Compound, Symmetry, Theory, R2SCAN gap with the coupling [eV]
monoclinic C₂₀H₃₂O₆, C2, r2SCAN + spin-orbit coupling, 4.53
triclinic PdHgNa₂F₆, P1, r2SCAN + spin-orbit coupling, 1.74
tetragonal InBaLiSb₂, I-4m2, r2SCAN + spin-orbit coupling, 0.21
cubic RhTlCs₂F₆, Fm-3m, r2SCAN + spin-orbit coupling, 2.30
tetragonal AlPd₂Zr₂Sb, I-42d, r2SCAN + spin-orbit coupling, 0.66
KBrF, I4/mmm, r2SCAN + spin-orbit coupling, 2.21
Rb5BrCl4, C2/m, r2SCAN + spin-orbit coupling, 5.16
orthorhombic HPOF₂, Pbca, r2SCAN + spin-orbit coupling, 7.85
monoclinic Hg₂PbRb₂Te₄, C2/m, r2SCAN + spin-orbit coupling, 0.65
triclinic C₁₈H₁₈N₂O₆, P-1, r2SCAN + spin-orbit coupling, 2.79
trigonal PbIrCsH₆, P3m1, r2SCAN + spin-orbit coupling, 2.18
orthorhombic Ba₂Ge, Pnma, r2SCAN + spin-orbit coupling, 0.19
tetragonal Na₂KPS₄, I-42m, r2SCAN + spin-orbit coupling, 2.93
hexagonal Y₃WO₉B, P6₃, r2SCAN + spin-orbit coupling, 3.79
monoclinic C₄₀H₃₂N₂O₂, C2, r2SCAN + spin-orbit coupling, 2.14
tetragonal AuCuRb₂Br₆, I4/mmm, r2SCAN + spin-orbit coupling, 0.31
monoclinic CdPbK₂O₄, P2/m, r2SCAN + spin-orbit coupling, 1.22
trigonal YTl₃As₂O₆, P-3m1, r2SCAN + spin-orbit coupling, 2.63
monoclinic BaSb₂Se₄, P2₁/c, r2SCAN + spin-orbit coupling, 1.26
Zn2SnGeN4, I-4, r2SCAN + spin-orbit coupling, 1.16
orthorhombic InAuS₂, Ibam, r2SCAN + spin-orbit coupling, 1.74
monoclinic AuRb₄I₂Cl, P2/m, r2SCAN + spin-orbit coupling, 3.55
C14H17NO, P-1, r2SCAN + spin-orbit coupling, 3.14
trigonal Cd₂MgRb₃Cl₉, P-3m1, r2SCAN + spin-orbit coupling, 3.39